{"formula": "Ti₂PbBaO₆", "sg": "Amm2", "case": "at 5 GPa", "xc": "PBEsol", "remark": "without LO-TO splitting", "highest zone-center phonon frequency [cm-1]": 713}